First-principles data

bcc Mo Σ5 (310)[001] symmetrical tilt grain boundary containing Ta, on Mo sites, solute coverage 3.19 atoms/nm²; r2SCAN (remark: the solute's site lies off the boundary plane); smallest distance between an tantalum atom and any molybdenum atom 2.68 angstrom; net Bader charge of the Ta solute atom 0.62 e; change in grain boundary normal expansion with respect to the clean boundary 0.06 angstrom